[HSE06 hybrid DFT] Zr2(CN2)N2 [#164]: calculated band gap E_g = 3.0 eV
[r2SCAN meta-GGA] Tl2Hf5N4 [R-3m]: total magnetic moment per atom = 0.0 μB/atom
[r²SCAN+rVV10] Cs2HgSe2 [#55]: compression modulus = 16 GPa
[r2SCAN meta-GGA] Cu3O4 [#2]: ΔE_f = -0.6 eV per atom
[HSE06 hybrid DFT] ZnBeTe2 [#115]: calculated lowest direct bandgap = 2.83 eV, calculated fundamental gap including spin–orbit effects = 2.15 eV, ρ = 5.36 g/cm³, signed distance to the hull of all other phases (positive above) = 26 meV/atom
[r2SCAN meta-GGA] LiCuMg10Zn16Te27 [#160]: ΔE_f = -0.7 eV per atom
[r2SCAN meta-GGA] TiWN3 [#63]: ΔE_f = -0.9 eV per atom
[r²SCAN+U] WTeO6 [#148], neutral O vacancy (V_O), O-rich: E_f = 2.1 eV
[r2SCAN meta-GGA] RhPdCu2ZnAl3 [P4mm], (110) surface: adsorption energy of the undissociated H2 molecule with the r²SCAN meta-GGA = -0.39 eV
[r2SCAN meta-GGA] Ir5Be3Si2 [#87]: ρ = 14.97 g/cm³, signed distance to the hull of all other phases (positive above) = 3 meV/atom, cohesion energy = 6.39 eV per atom, density of states at the Fermi energy = 0.10 per eV per atom
[r²SCAN+rVV10] Li2Cd2S3 [R-3m]: ΔE_f = -1.1 eV per atom
[r²SCAN+U] RbPuCl6 [#163]: ΔE_f = -1.8 eV per atom
[r²SCAN+rVV10] HfSnS4 [#10]: ρ = 5.14 g/cm³, cohesion energy = 4.85 eV per atom
[r²SCAN+rVV10] MnPtBi [F-43m]: ΔE_f = -0.4 eV per atom
[r²SCAN+rVV10] Tl5Bi3O [#140]: ΔE_f = -0.1 eV per atom
[HSE06 hybrid DFT] Pb4Mg2Nb3SbO20 [#8]: calculated lowest direct bandgap = 1.36 eV, calculated fundamental gap including spin–orbit effects = 1.40 eV